[r2SCAN meta-GGA] orthorhombic K2AgH3 (Cmce, No. 64): average net Bader charge per K atom = 0.79 e, average net Bader charge per Ag atom = -0.02 e, average net Bader charge per H atom = -0.52 e